Calculated properties

crystal  symmetry  functional  mixing energy relative to MnRhSb and MnRhBi in the F$\bar{4}$3m structure [meV per atom]  Poisson's ratio (Hill)  v$_L$ (polycrystal) [km/s]  v$_t$ (polycrystal) [km/s]  Θ$_D$ (elastic) [K]
cubic Bi$_3$Mn$_4$Rh$_4$Sb  P$\bar{4}$3m, #215  PBEsol  1.837  0.384  3.928  1.706  214.3